Relaxed structures from a DFT study of the etch step (*Ge)2GeBr2 + H2O(g) → (*Ge)GeBr2(OH) + *GeH (H2O breaking the Ge-Ge back bond; once the site has reacted with 1 Br2) on Ge(100)-(2×1), with one Br on each dimer atom

They can include metastable forms, forms that only their symmetry keeps from distorting, and reference structures, such as a clean host or a free molecule. Many lattices were held, and may come from another functional. Learned potentials proposed many of the starting structures, and made any amorphous part.

A slab (10 Br, 56 Ge, 18 H and 1 O atoms), relaxed in r2SCAN+rVV10 with the first 32 atoms held:
85
Lattice="11.3135 0 0 0 11.3135 0 0 0 27.5" pbc="T T F"
H 3.68 0.85 6.01
H 9.33 0.85 6
H 4.81 1.98 6.01
H 10.47 1.98 6
H 0.85 3.67 6
H 6.51 3.68 6.01
H 1.98 4.81 6
H 7.64 4.81 6.01
H 3.67 6.5 6
H 9.33 6.51 6.01
H 4.81 7.64 6
H 10.46 7.64 6.01
H 0.85 9.33 6.01
H 6.5 9.33 6
H 1.98 10.46 6.01
H 7.64 10.47 6
Ge 2.83 0 6.94
Ge 8.49 0 6.94
Ge 0 2.83 6.94
Ge 5.66 2.83 6.94
Ge 2.83 5.66 6.94
Ge 8.49 5.66 6.94
Ge 0 8.49 6.94
Ge 5.66 8.49 6.94
Ge 1.41 1.41 8.35
Ge 7.07 1.41 8.35
Ge 4.24 4.24 8.35
Ge 9.9 4.24 8.35
Ge 1.41 7.07 8.35
Ge 7.07 7.07 8.35
Ge 4.24 9.9 8.35
Ge 9.9 9.9 8.35
Ge 8.475 8.501 9.736
Ge 5.652 0.022 9.787
Ge 11.299 0.01 9.767
Ge 2.825 2.844 9.77
Ge 8.497 2.796 9.759
Ge 0.052 5.615 9.752
Ge 5.607 5.681 9.76
Ge 2.828 8.46 9.767
Ge 9.966 7.095 11.043
Ge 7.061 4.253 11.075
Ge 1.417 9.898 11.13
Ge 9.909 1.413 11.244
Ge 4.249 1.486 11.201
Ge 7.051 9.878 11.187
Ge 1.441 4.218 11.267
Ge 4.17 7.029 11.268
Ge 8.523 5.687 12.335
Ge 2.812 0.016 12.521
Ge 0.018 8.455 12.52
Ge 5.693 2.947 12.616
Ge 5.622 8.472 12.611
Ge 8.483 11.262 12.626
Ge 0.03 2.806 12.718
Ge 2.78 5.616 12.827
Ge 7.093 6.966 13.795
Ge 7.013 1.381 13.946
Ge 9.847 4.368 13.89
Ge 9.886 9.784 14.002
Ge 4.191 9.913 13.983
Ge 1.4 1.269 14.122
Ge 1.282 7.082 14.176
Ge 4.222 4.149 14.274
H 6.376 5.765 14.417
Ge 8.443 2.894 15.184
Ge 8.789 7.946 15.2
Ge 5.181 0.445 15.26
Ge 10.566 6.215 15.329
Ge 2.336 9.006 15.279
Ge 0.45 10.633 15.33
Ge 3.315 2.12 15.378
O 4.926 7.24 15.691
Ge 4.516 5.614 16.309
H 4.914 7.871 16.434
Br 9.968 1.869 16.579
Br 7.164 4.022 16.75
Br 2.226 5.48 16.765
Br 7.962 8.391 17.305
Br 6.009 0.136 17.394
Br 3.066 8.977 17.507
Br 2.812 2.12 17.639
Br 10.465 5.647 17.582
Br 11.232 10.412 17.595
Br 5.172 5.721 18.552

A slab (10 Br, 56 Ge, 18 H and 1 O atoms), relaxed in r2SCAN+rVV10 with the first 32 atoms held:
85
Lattice="11.3135 0 0 0 11.3135 0 0 0 27.5" pbc="T T F"
H 3.68 0.85 6.01
H 9.33 0.85 6
H 4.81 1.98 6.01
H 10.47 1.98 6
H 0.85 3.67 6
H 6.51 3.68 6.01
H 1.98 4.81 6
H 7.64 4.81 6.01
H 3.67 6.5 6
H 9.33 6.51 6.01
H 4.81 7.64 6
H 10.46 7.64 6.01
H 0.85 9.33 6.01
H 6.5 9.33 6
H 1.98 10.46 6.01
H 7.64 10.47 6
Ge 2.83 0 6.94
Ge 8.49 0 6.94
Ge 0 2.83 6.94
Ge 5.66 2.83 6.94
Ge 2.83 5.66 6.94
Ge 8.49 5.66 6.94
Ge 0 8.49 6.94
Ge 5.66 8.49 6.94
Ge 1.41 1.41 8.35
Ge 7.07 1.41 8.35
Ge 4.24 4.24 8.35
Ge 9.9 4.24 8.35
Ge 1.41 7.07 8.35
Ge 7.07 7.07 8.35
Ge 4.24 9.9 8.35
Ge 9.9 9.9 8.35
Ge 2.809 2.834 9.734
Ge 11.301 0.008 9.767
Ge 8.514 2.811 9.759
Ge 5.629 5.701 9.759
Ge 11.29 5.657 9.785
Ge 2.851 8.481 9.769
Ge 8.467 8.484 9.77
Ge 5.693 11.26 9.752
Ge 4.214 1.347 11.045
Ge 7.06 4.251 11.074
Ge 1.414 9.894 11.132
Ge 9.9 1.401 11.243
Ge 1.433 4.257 11.188
Ge 9.828 7.061 11.199
Ge 4.283 7.137 11.269
Ge 7.091 9.869 11.265
Ge 5.623 2.791 12.335
Ge 11.299 8.494 12.521
Ge 2.854 11.295 12.524
Ge 0.048 2.825 12.629
Ge 8.365 5.62 12.612
Ge 2.84 5.683 12.611
Ge 8.505 11.278 12.714
Ge 5.696 8.528 12.826
Ge 4.347 4.219 13.802
Ge 6.936 1.456 13.884
Ge 9.923 4.295 13.941
Ge 1.523 1.421 14.011
Ge 1.398 7.111 13.984
Ge 10.04 9.904 14.119
Ge 4.224 10.021 14.175
Ge 7.159 7.083 14.274
H 5.549 4.946 14.411
Ge 3.364 2.518 15.207
Ge 8.406 2.867 15.174
Ge 5.092 0.734 15.325
Ge 10.864 6.122 15.257
Ge 2.304 8.964 15.283
Ge 0.676 10.851 15.334
Ge 9.19 7.989 15.376
O 4.073 6.352 15.725
Ge 5.702 6.78 16.321
H 3.445 6.378 16.47
Br 9.467 1.368 16.567
Br 7.279 4.14 16.748
Br 5.826 9.076 16.76
Br 2.923 3.327 17.319
Br 11.18 5.299 17.39
Br 2.337 8.241 17.512
Br 0.879 0.055 17.604
Br 5.688 0.838 17.571
Br 9.187 8.493 17.634
Br 5.619 6.144 18.571

A slab (10 Br, 56 Ge, 18 H and 1 O atoms), relaxed in r2SCAN+rVV10 with the first 32 atoms held:
85
Lattice="11.3135 0 0 0 11.3135 0 0 0 27.5" pbc="T T F"
H 3.68 0.85 6.01
H 9.33 0.85 6
H 4.81 1.98 6.01
H 10.47 1.98 6
H 0.85 3.67 6
H 6.51 3.68 6.01
H 1.98 4.81 6
H 7.64 4.81 6.01
H 3.67 6.5 6
H 9.33 6.51 6.01
H 4.81 7.64 6
H 10.46 7.64 6.01
H 0.85 9.33 6.01
H 6.5 9.33 6
H 1.98 10.46 6.01
H 7.64 10.47 6
Ge 2.83 0 6.94
Ge 8.49 0 6.94
Ge 0 2.83 6.94
Ge 5.66 2.83 6.94
Ge 2.83 5.66 6.94
Ge 8.49 5.66 6.94
Ge 0 8.49 6.94
Ge 5.66 8.49 6.94
Ge 1.41 1.41 8.35
Ge 7.07 1.41 8.35
Ge 4.24 4.24 8.35
Ge 9.9 4.24 8.35
Ge 1.41 7.07 8.35
Ge 7.07 7.07 8.35
Ge 4.24 9.9 8.35
Ge 9.9 9.9 8.35
Ge 8.475 8.501 9.735
Ge 5.653 0.022 9.787
Ge 11.301 0.009 9.769
Ge 2.826 2.843 9.773
Ge 8.498 2.796 9.759
Ge 0.051 5.616 9.753
Ge 5.607 5.681 9.761
Ge 2.827 8.46 9.768
Ge 9.964 7.097 11.045
Ge 7.062 4.252 11.076
Ge 1.419 9.898 11.134
Ge 9.91 1.414 11.243
Ge 4.254 1.486 11.207
Ge 7.05 9.877 11.188
Ge 1.441 4.22 11.269
Ge 4.171 7.031 11.269
Ge 8.521 5.688 12.335
Ge 2.815 0.016 12.526
Ge 0.017 8.457 12.524
Ge 5.7 2.948 12.624
Ge 5.621 8.475 12.615
Ge 8.484 11.264 12.623
Ge 0.028 2.811 12.718
Ge 2.779 5.619 12.827
Ge 7.097 6.971 13.797
Ge 9.849 4.378 13.894
Ge 7.022 1.38 13.953
Ge 9.892 9.796 14.003
Ge 4.193 9.917 13.993
Ge 1.403 1.276 14.121
Ge 1.284 7.089 14.181
Ge 4.226 4.155 14.275
H 6.387 5.781 14.446
Ge 8.453 2.897 15.189
Ge 8.791 7.961 15.197
Ge 5.185 0.451 15.267
Ge 10.568 6.228 15.334
Ge 2.336 9.014 15.289
Ge 0.453 10.642 15.335
Ge 3.318 2.127 15.377
O 4.915 7.253 15.703
Ge 4.512 5.622 16.311
H 4.9 7.88 16.449
Br 10.012 1.918 16.582
Br 7.154 3.996 16.758
Br 2.223 5.483 16.773
Br 7.947 8.398 17.297
Br 6.002 0.14 17.404
Br 3.053 8.987 17.521
Br 2.804 2.12 17.635
Br 10.456 5.661 17.586
Br 11.209 10.41 17.592
Br 5.178 5.719 18.55
